Computed values

Within LDA, Se at the Br position (SeBr) (site 2 of 2) in rhombohedral RbK2SbBr6 (space group R3, #146) (substitution level 1/18) (remark: doubtful: it includes the strain energy of another functional's geometry) is found to have a substitution energy of 2.67 eV.
Within HSE06, Rb at the Ba position (RbBa) in tetragonal BaWO4 (substitution level 1/4) (remark: doubtful: it includes the strain energy of another functional's geometry) is found to have a substitution energy of 6.47 eV.
Cd substituting for Cu in Rb2CuTaSe4 (space group P-1) (1 in 4) was studied in PBEsol (remark: doubtful: it relaxed to a cell whose proportions differ from the given one's by over 8%), where its substitution energy equals 1.30 eV.
Within rVV10, Be substituting for Se in beta-InSe (space group P63/mmc) (1 in 16) (remark: doubtful) is found to have a substitution energy of 3.65 eV.
Within mBEEF, I at the Se position (ISe) in monoclinic MgAgSe2O6 (space group C2/m, #12) (substitution level 1/6) (remark: doubtful: it includes the strain energy of another functional's geometry) is found to have a substitution energy of 1.43 eV.
Within MACE-MPA-0 (machine-learned potential), Mg at the Cd position (MgCd) in tetragonal CdAs2 (space group I4_122, #98) (substitution level 1/8) is found to have a substitution energy of -0.58 eV.
In at the vanadium position (In_V) in trigonal HfVS4 (space group P-3m1, #164) (substitution level 1/6) was studied in rVV10, where its substitution energy equals 1.60 eV.
Within PBEsol, Cd at the Ag position (CdAg) (site 2 of 2) in tetragonal MgAg2SnTe4 (space group I-4, #82) (substitution level 1/8) (remark: doubtful) is found to have a substitution energy of -0.44 eV.
Cu at the Co position (CuCo) in tetragonal Ru3CoAl4 (space group P4/mmm, #123) (substitution level 1/4) was studied in MACE-MPA-0 (machine-learned potential), where its substitution energy equals 0.42 eV.
Na at the Ca position (NaCa) in scheelite-type CaMoO4 (space group I4_1/a, #88) (substitution level 1/8) was studied in r²SCAN, where its substitution energy equals 5.87 eV.
In substituting for Si in MgCu2SiSe4 (space group Pmn21) (1 in 4) was studied in LDA (remark: doubtful: it includes the strain energy of another functional's geometry), where its substitution energy equals 0.28 eV.
Mn at the Co position (MnCo) (site 1 of 2) in monoclinic YCo3O6 (space group C2/m, #12) (substitution level 1/9) was studied in r²SCAN, where its substitution energy equals -1.31 eV.